## Eu₃Pt₁₃B₂ (space group P6/mmm)
r2SCAN+rVV10 results
density: 16.42 g/cc
energy relative to competing phases: 14 meV/atom
cohesive energy: 6.22 eV/atom
density of states at the Fermi energy: 1.18 per eV per atom

## Ca₃AlAs₃ (space group Pnma), start: r²SCAN
G0W0 from r2SCAN results
lowest direct E_g^QP (G0W0 from r2SCAN): 1.77 eV
minimum direct gap minus fundamental gap from G0W0 on top of r2SCAN: 0.00 eV